DFT results

According to r²SCAN, fcc Cu(100) with a thin melt-quenched TaN overlayer (layer areal density 45 atoms/nm², average of 2 samples, 102 Å² in-plane cell) (remark: a learned potential made the layer) has a d(Cu–N), mean over bonds between added atoms and substrate of 2.04 Å and a d(Cu–Ta), mean over bonds between added atoms and substrate of 2.88 Å.